Simulation summary

We ran GGA-PBEsol on the Cd_{Sn} defect in AlSc6Sn in P4/mmm, #123 (sublattice concentration 1/4) and found that its substitution energy is 1.2 eV.